{"formula": "RhAl", "sg": "Pm-3m", "case": "Mn migration by the vacancy mechanism, on Rh's site, paired with a vacancy of Rh", "xc": "r²SCAN", "Bader atomic charge of manganese in the transition-state configuration [e]": -1.64, "Mn magnetic moment at the saddle point [μ_B]": 0, "relaxation volume at the saddle point [Å³]": -0.7, "nearest manganese-aluminum distance at the transition state [Å]": 2.38, "nearest manganese-rhodium distance at the transition state [Å]": 2.97}
{"formula": "V2N", "sg": "P-31m", "case": "Mn migration by the interstitial mechanism", "xc": "r²SCAN", "Bader atomic charge of manganese in the transition-state configuration [e]": -0.29, "Mn magnetic moment at the saddle point [μ_B]": 0.53, "relaxation volume at the saddle point [Å³]": 11.6, "nearest manganese-vanadium distance at the transition state [Å]": 1.94, "nearest manganese-nitrogen distance at the transition state [Å]": 2.08}
{"formula": "HfB2 (hafnium diboride)", "sg": "P6/mmm", "case": "Mn(Hf)", "xc": "r²SCAN", "net Bader charge of manganese [e]": 1.02, "atomic magnetic moment of manganese [μ_B]": 3.69, "relaxation volume [Å³]": -2.3, "shortest manganese-boron distance [Å]": 2.49, "shortest manganese-hafnium distance [Å]": 3.12}